Computed values

| formula | symmetry | case | functional | remark | harmonic average of the effective mass of holes over crystal directions [m₀] |
|---|---|---|---|---|---|
| Be4Mg2SeTe5 | Cm | at 3 GPa | LAK | doubtful | 0.398 |